Calculations on the recoil ejection of AlF2 from the surface of (0001)-oriented fluorinated α-Al2O3 with 5.1 terminal F per nm² and 5.1 bridging F per nm² (single trajectory, E_recoil = 14.82 eV, AlF2 with its bridging ligands kicked collectively along the outward normal, 2 Al–O + 2 F–Al bonds to the surface, Al depth 1.61 Å below the top atom, cell area 1.37 nm², 0 K) with r²SCAN molecular dynamics yield a net restoring force F acting on the recoiling AlF2 at 91.7 fs of 0.49 eV/Å.